DFT results

[PBEsol+DMFT] CrNi₆Sb (P4/mmm, #123), -1.6% uniaxial strain along [110]: maximum PM-phase persistent d-shell moment = 2.448 μ_B, largest instantaneous d-electron local moment = 3.013 μ_B
[HSEsol] Ba₄CoNi₃Ga₈ (Cm, #8): calculated bandgap = 0.00 eV
[AK13] C₁₈H₂₄N₂O₄ (P1̄, #2), at 1 GPa: mh* (harmonic average over directions) = 2.160 m0
[DFT (r2SCAN)] CoNi3Ag2 (P3m1) (remark: doubtful: it includes the strain energy of another functional's geometry): formation energy from the elements = 0.22 eV per atom
[vdW-DF-C09] Sc₂GeCl₂ (R3̄m, #166): formation energy from the elements = -1.79 eV per atom
[DFT (r2SCAN)] RbGeBi (P63mc), +5.4% shear strain between [1-100] and [0001]: average distance from each atom to its closest neighbor = 3.049 angstrom, shortest bond length from Rb to its first coordination sphere = 3.482 angstrom, maximum distance from Rb to its first-shell neighbors = 4.315 angstrom
[PBEsol+SOC] VMn2Sn (P4/mmm) (remark: doubtful): net spin moment = 0.65 μB per atom
[hybrid DFT (HSE06)] V₆CoPd (Pm3̄, #200) (remark: doubtful: it includes the strain energy of another functional's geometry): formation energy from the elements = -0.10 eV per atom